compound & system & method & remark & result \\
\hline
reaction NH2* + O* → NH* + OH* on the Ru(0001) surface & - & rev-vdW-DF2 & this method missed its lab check & ΔE‡ from the separately adsorbed reactants 1.33 eV \\
the gas-phase dissociation BMe2(StBu) → BMe2 + StBu & - & r2SCAN-D4//ωB97X-D3(BJ) & not checked against measurements & bond strength (BDE, 0 K) 4.29 eV \\
Ti(N(CH3)2)(NH3)Cp adsorbed on N/Ti-terminated TiN(100) & - & r2SCAN+rVV10//rev-vdW-DF2 & the same calculation in rev-vdW-DF2 missed its lab check & energy of formation from Ti(s), CH4(g), NH3(g) and H2(g) 4.93 eV \\
zero-bias junction of w-Al0.67Sc0.33N(0001) with Ta-terminated TaC(111) on both sides & film thickness: 8 cation planes, alloy order: zigzag minority-cation chains, electrodes: rock-salt TaC strained to the film, interfaces: abrupt, single domain, plane order: tail to head of P & r2SCAN+rVV10 & not checked against measurements & average cation charge from Bader analysis in cation layer 7 2.22 e; average cation charge from Bader analysis in cation layer 8 1.72 e \\